| formula | symmetry | theory | remark | formation energy per atom [eV/atom] |
|---|---|---|---|---|
| monoclinic MgZnCd2S2Se2 | Pm, #6 | LDA | - | -0.79 |
| tetragonal Ba2Cu | I4/mmm, #139 | PBEsol | - | 0.04 |
| Cu4ZrS4 | I-42m | PET-OMAD-S+D3(BJ) (machine-learned potential) | - | -0.65 |
| monoclinic Hf3S5Se | Cm, #8 | r2SCAN | doubtful: it includes the strain energy of another functional's geometry | -1.78 |
| monoclinic Mg3HfTi2N6 | C2/m, #12 | MACE-MPA-0 (machine-learned potential) | - | -1.41 |
| rhombohedral K3AuC4N4 | R3c, #161 | PBEsol | - | -0.13 |
| orthorhombic In2GaAl2As5 | Imm2, #44 | LDA | - | -0.34 |
| orthorhombic VNbP2 | Pmc21, #26 | N12 | - | -1.01 |
| monoclinic LaYTl2TeS3 | Pm, #6 | PET-MAD-S 1.6 (machine-learned potential) | - | -1.64 |
| orthorhombic Rb2Li2CaZnSe4 | C222, #21 | PBEsol+D3(BJ) | - | -1.32 |
| monoclinic Ti6AlIn2N3 | C2/m, #12 | HSE06 | - | -1.15 |
| cubic Nb2MoRu | Fm-3m, #225 | mBEEF | - | -0.30 |